Computed values

Calculations on the neutral point defect v_Al (next to 3 P and 1 Sb) in Al2PSb in No. 160 (72-atom simulation cell, with respect to the elemental phases) with DFT-PBEsol (remark: doubtful) yield an energy of formation of 2.45 eV.
With MACE-MPA-0 (machine-learned potential), we obtain for the neutral point defect v_Ag in AgGeTaO5 in No. 15 (32-atom simulation cell, with respect to the elemental phases) an energy of formation of 0.20 eV.